aluminum nitride (AlN), Ge_Al–C_N, charge +1, spin 1/2, about Cs symmetry, nucleus: Al with 3 N at 1.87 to 1.91 Å and 1 C at 1.97 Å, 1.97 Å from the atom with the most spin, mean of 2 alike / DD-PBE0 on HSE06 geometries / ²⁷Al nuclear quadrupole coupling constant (NQCC): 3.79 MHz / integrated spin magnetization in the atom's Voronoi volume: 0.013 electrons
interstitial Si near the interface of SiO2 on Si3N4, 2.3 Å into the amorphous Si3N4 from interface 1, bonded to 2 N at charge +2, bonded to 1 N + 3 Si at charge -2 / HISS (remark: one site in one model; its rebonding leaves an atom further out short of a bond; the same calculation in HSE06 missed its lab check) / (+1/0) charge transition level above the VBM of amorphous Si3N4: 3.02 eV